First-principles data

Formula	Symmetry	Theory	Calculated bandgap energy [eV]
Ca₂HgNBi	P4/mmm, No. 123	HSE	0.00